Simulation summary

Within DFT-PBEsol, cubic scandium nitride is found to have a density of 4.40 g/cm³, an energy above competing phases of -256 meV/atom and a states at Fermi level of 0.03 per eV per atom. As measured, it has a density of 4.21 g/cm³ (cubic, theoretical (fully dense) density).

A (10-17)-oriented surface of lithium calcium magnesium nitride (LiCaMg3N3) (R3m, #160) was studied in r²SCAN+rVV10, where its surface energy equals 1.34 J/m2.

Within DFT-r2SCAN, a (102)-oriented surface of silver copper aluminum telluride (AgCuAl2Te4) (I-4, #82) is found to have a surface energy of 0.39 J/m2.

Within DFT-r2SCAN, silver(II) sulfate (P21/m, #11) is found to have a largest atomic moment of 0.41 μB, a magnetisation of 0.00 T and a lead of parallel spins over the best other order of -57 meV per magnetic atom.

a (010)-oriented CeZr6Sn16TcO48 surface (C2/m, #12) was studied in DFT-r2SCAN, where its surface energy equals 1.84 J/m2.

Within DFT-r2SCAN, ZrZn3 (P63/mmc) is found to have a volume of 16.0 Å³/atom.

Within DD-r²SCANH with spin-orbit coupling, Ba4Al6O12(O2) (Fmm2, #42) is found to have a calculated band gap of 6.32 eV.

Within DFT-r2SCAN, titanium niobium nitride (Ti3NbN4) (Pm-3m, #221) is found to have a density of 6.18 g/cm³, an energy above competing phases of 61 meV/atom, a cohesive energy of 6.68 eV/atom and a states at Fermi level of 0.43 per eV per atom.

Within DFT-r2SCAN, CsSr2LaMg8Al8N16 (I4/m, #87) is found to have a volume of 12.5 Å³/atom.

sodium thallium rhodium fluoride (Na11TlRh6F36) (P3, #143) was studied in DFT-HSE06, where its calculated band gap equals 1.35 eV.

La3SiPI2 (P21/m) was studied in DFT-HSE06, where its calculated band gap equals 0.13 eV.

Ba3Y2Si3O12 (Ia-3d) was studied in DFT-r2SCAN, where its formation energy equals -3.34 eV/atom.